Computed values

α-quartz SiO2 in P3221, C on Si's site next to Hf on Si's site, charge 0, C1 symmetry, atom: the defect's C, with 4 O as neighbours by r2SCAN (remark: the structure may be metastable in r2SCAN) => largest wavenumber from the one-atom partial Hessian (rest of the lattice frozen) 998 cm^-1, Einstein-oscillator wavenumber ν̃_E for one atom vibrating along its second-stiffest axis in an otherwise rigid lattice 943 cm^-1, Einstein wavenumber along the softest principal axis (all other atoms fixed) 901 cm^-1